Task: estimate the r²SCAN result for GdFeO3-type VTmO₃.
Answer: density ρ 8.16 g/cm3 and decomposition energy (negative if stable) -26 meV atom⁻¹

Task: estimate the r²SCAN result for monoclinic LaP₅ (lanthanum phosphide) (No. 11).
Answer: density ρ 3.68 g/cm3, decomposition energy (negative if stable) -14 meV atom⁻¹ and cohesive energy 4.18 eV per atom

Task: estimate the r²SCAN result for Cu6Al5 (Cmm2).
Answer: density ρ 5.88 g/cm3, decomposition energy (negative if stable) 20 meV atom⁻¹, cohesive energy 3.97 eV per atom and N(EF) 0.18 per eV per atom

Task: estimate the r2SCAN+rVV10 result for orthorhombic Pb₇Sn₈MoTe₁₆ (lead tin molybdenum telluride) (No. 42).
Answer: density ρ 7.28 g/cm3, decomposition energy (negative if stable) 66 meV atom⁻¹, cohesive energy 3.29 eV per atom and N(EF) 0.13 per eV per atom

Q: What does r2SCAN+rVV10 give for hexagonal Co₂SbTe (No. 187)?
A: The density ρ is 8.48 g/cm3, the decomposition energy (negative if stable) is 116 meV atom⁻¹, the cohesive energy is 3.86 eV per atom and the N(EF) is 0.52 per eV per atom.

Task: estimate the r²SCAN result for TmNb2B6 (P6/mmm).
Answer: density ρ 7.87 g/cm3, decomposition energy (negative if stable) -2 meV atom⁻¹ and N(EF) 0.21 per eV per atom

Q: What does r2SCAN+rVV10 give for PrSbO4 (P21/c)?
A: The density ρ is 6.74 g/cm3 and the decomposition energy (negative if stable) is -57 meV atom⁻¹.

Q: What does r2SCAN+rVV10 give for wurtzite ZnTe?
A: The density ρ is 5.70 g/cm3, the decomposition energy (negative if stable) is 6 meV atom⁻¹ and the cohesive energy is 2.62 eV per atom.
Experiment gives ZnTe (F-43m) a density of 5.636 g/cm³ (300 K) and a cohesive energy of 2.28 eV per atom (printed per chemical bond, four bonds per atom pair).